{"formula": "tetragonal Ru₉VNb₂", "sg": "P4/mmm", "xc": "r2SCAN", "occupation n_4d per Nb atom": 4.1, "occupied Nb 4d band center relative to the Fermi level [eV]": -2.86, "occupation n_3d per V atom": 3.8, "occupied V 3d band center relative to the Fermi level [eV]": -2.07, "occupation n_4d per Ru atom": 7.2, "occupied Ru 4d band center relative to the Fermi level [eV]": -2.74}
{"formula": "tetragonal Ni₂CaP₂", "sg": "I4/mmm", "xc": "r2SCAN", "occupation n_3d per Ni atom": 8.9, "occupied Ni 3d band center relative to the Fermi level [eV]": -2.33, "occupation n_3p per P atom": 4.0, "occupied P 3p band center relative to the Fermi level [eV]": -4.80}
{"formula": "monoclinic ZnAu₆Ge₂", "sg": "C2/m", "xc": "r2SCAN", "occupation n_4p per Ge atom": 2.8, "occupied Ge 4p band center relative to the Fermi level [eV]": -4.17}
{"formula": "orthorhombic HgRhPu", "sg": "Cmcm", "xc": "r2SCAN", "occupation n_5d per Hg atom": 9.9, "occupied Hg 5d band center relative to the Fermi level [eV]": -7.60}
{"formula": "orthorhombic ZrPdLa₂S₅", "sg": "Cmc2₁", "xc": "r2SCAN", "occupation n_3p per S atom": 4.6, "occupied S 3p band center relative to the Fermi level [eV]": -3.86}
{"formula": "monoclinic strontium zirconium oxide (SrZrO₃)", "sg": "C2/m", "xc": "r2SCAN", "occupation n_4d per Zr atom": 1.8, "occupied Zr 4d band centre relative to the VBM [eV]": -2.69, "occupation n_2p per O atom": 5.1, "occupied O 2p band centre relative to the VBM [eV]": -1.63}
{"formula": "monoclinic InYNa₂O₄", "sg": "P2/m", "xc": "r2SCAN", "occupation n_4d per Y atom": 1.2, "occupied Y 4d band centre relative to the VBM [eV]": -1.92, "occupation n_5s per In atom": 0.6, "occupied In 5s band centre relative to the VBM [eV]": -4.49, "occupation n_5p per In atom": 0.7, "occupied In 5p band centre relative to the VBM [eV]": -2.29}
{"formula": "triclinic C₃₂H₃₀N₆O₆V₂", "sg": "P1̄", "xc": "r2SCAN+rVV10", "occupation n_2p per N atom": 3.4, "occupied N 2p band centre relative to the VBM [eV]": -5.27, "occupation n_1s per H atom": 0.7, "occupied H 1s band centre relative to the VBM [eV]": -6.43, "occupation n_3d per V atom": 3.0, "occupied V 3d band centre relative to the VBM [eV]": -3.51}
{"formula": "monoclinic TiCr₄La₄BaO₁₅", "sg": "C2/c", "xc": "r2SCAN+U", "occupation n_3d per Cr atom": 4.1, "occupied Cr 3d band centre relative to the VBM [eV]": -2.32, "occupation n_3d per Ti atom": 1.9, "occupied Ti 3d band centre relative to the VBM [eV]": -4.26, "occupation n_2p per O atom": 4.9, "occupied O 2p band centre relative to the VBM [eV]": -3.18}
{"formula": "tetragonal Al₆AuCuLa₂", "sg": "P4mm", "xc": "r2SCAN", "occupation n_5d per Au atom": 9.5, "occupied Au 5d band center relative to the Fermi level [eV]": -5.72, "occupation n_3p per Al atom": 2.2, "occupied Al 3p band center relative to the Fermi level [eV]": -3.01}
{"formula": "FeTaO4", "sg": "Cmm2", "xc": "r2SCAN+U", "occupation n_3d per Fe atom": 5.6, "occupied Fe 3d band centre relative to the VBM [eV]": -5.81, "occupation n_5d per Ta atom": 2.3, "occupied Ta 5d band centre relative to the VBM [eV]": -4.14, "occupation n_2p per O atom": 5.0, "occupied O 2p band centre relative to the VBM [eV]": -2.82}
{"formula": "monoclinic Sn₄Au₂Ba₃", "sg": "C2/m", "xc": "r2SCAN", "occupation n_5p per Sn atom": 3.4, "occupied Sn 5p band center relative to the Fermi level [eV]": -2.07}
{"formula": "NdCoAsO", "sg": "P4/nmm", "xc": "r2SCAN", "occupation n_5d per Nd atom": 1.5, "occupied Nd 5d band center relative to the Fermi level [eV]": -4.36, "occupation n_3d per Co atom": 8.0, "occupied Co 3d band center relative to the Fermi level [eV]": -1.92, "occupation n_4s per As atom": 1.6, "occupied As 4s band center relative to the Fermi level [eV]": -11.82}
{"formula": "orthorhombic AuLa₂Ca", "sg": "Cmcm", "xc": "r2SCAN", "occupation n_5d per La atom": 2.6, "occupied La 5d band center relative to the Fermi level [eV]": -1.25, "occupation n_4f per La atom": 0.1, "occupied La 4f band center relative to the Fermi level [eV]": -1.54, "occupation n_5d per Au atom": 9.5, "occupied Au 5d band center relative to the Fermi level [eV]": -5.04}
{"formula": "trigonal Mn₂NaK₃Cl₉", "sg": "P3̄m1", "xc": "r2SCAN+U+rVV10", "occupation n_3p per K atom": 6.0, "occupied K 3p band center relative to the Fermi level [eV]": -12.70, "occupation n_3d per Mn atom": 5.1, "occupied Mn 3d band center relative to the Fermi level [eV]": -3.78, "occupation n_3p per Cl atom": 5.7, "occupied Cl 3p band center relative to the Fermi level [eV]": -2.48}
{"formula": "K2LiNbO4", "sg": "P21/c", "xc": "r2SCAN", "occupation n_3p per K atom": 6.0, "occupied K 3p band centre relative to the VBM [eV]": -11.53, "occupation n_4d per Nb atom": 2.8, "occupied Nb 4d band centre relative to the VBM [eV]": -2.23, "occupation n_2p per O atom": 5.0, "occupied O 2p band centre relative to the VBM [eV]": -1.07}
{"formula": "orthorhombic VCaSb₂O₈", "sg": "Cmmm", "xc": "r2SCAN+U", "occupation n_2p per O atom": 5.0, "occupied O 2p band centre relative to the VBM [eV]": -3.49}
{"formula": "Ba2YbAmO6", "sg": "C2/m", "xc": "r2SCAN", "occupation n_6d per Am atom": 1.6, "occupied Am 6d band centre relative to the VBM [eV]": -3.23, "occupation n_5f per Am atom": 5.8, "occupied Am 5f band centre relative to the VBM [eV]": -1.23, "occupation n_2p per O atom": 4.9, "occupied O 2p band centre relative to the VBM [eV]": -2.30}
{"formula": "rhombohedral Co₂PbSbO₆", "sg": "R3", "xc": "r2SCAN+U", "occupation n_6s per Pb atom": 1.9, "occupied Pb 6s band centre relative to the VBM [eV]": -5.80, "occupation n_6p per Pb atom": 0.8, "occupied Pb 6p band centre relative to the VBM [eV]": -3.58, "occupation n_3d per Co atom": 7.2, "occupied Co 3d band centre relative to the VBM [eV]": -2.33}
{"formula": "tetragonal Ca₂RbCs₂Cl₇", "sg": "I4/mmm", "xc": "r2SCAN+rVV10", "occupation n_5p per Cs atom": 6.0, "occupied Cs 5p band centre relative to the VBM [eV]": -5.93, "occupation n_4p per Rb atom": 6.0, "occupied Rb 4p band centre relative to the VBM [eV]": -8.68, "occupation n_3p per Cl atom": 5.8, "occupied Cl 3p band centre relative to the VBM [eV]": -0.91}
{"formula": "rhombohedral Pt₂Pd₃Y", "sg": "R3̄m", "xc": "r2SCAN", "occupation n_4d per Y atom": 2.0, "occupied Y 4d band center relative to the Fermi level [eV]": -3.16, "occupation n_4d per Pd atom": 9.3, "occupied Pd 4d band center relative to the Fermi level [eV]": -2.63, "occupation n_5d per Pt atom": 9.0, "occupied Pt 5d band center relative to the Fermi level [eV]": -3.00}
{"formula": "C10H16I2N4S2Zn", "sg": "P-1", "xc": "r2SCAN+rVV10", "occupation n_2p per C atom": 2.9, "occupied C 2p band centre relative to the VBM [eV]": -5.43, "occupation n_3p per S atom": 4.0, "occupied S 3p band centre relative to the VBM [eV]": -2.68, "occupation n_5p per I atom": 5.6, "occupied I 5p band centre relative to the VBM [eV]": -0.72}
{"formula": "monoclinic AuRu₃La₆", "sg": "P2₁/m", "xc": "r2SCAN", "occupation n_5d per La atom": 2.1, "occupied La 5d band center relative to the Fermi level [eV]": -1.81, "occupation n_4f per La atom": 0.2, "occupied La 4f band center relative to the Fermi level [eV]": -1.69, "occupation n_4d per Ru atom": 7.5, "occupied Ru 4d band center relative to the Fermi level [eV]": -1.90}
{"formula": "V12GaSi3", "sg": "Pmmm", "xc": "r2SCAN", "occupation n_3d per V atom": 4.0, "occupied V 3d band center relative to the Fermi level [eV]": -1.53, "occupation n_4s per Ga atom": 1.2, "occupied Ga 4s band center relative to the Fermi level [eV]": -7.33, "occupation n_4p per Ga atom": 2.8, "occupied Ga 4p band center relative to the Fermi level [eV]": -2.79}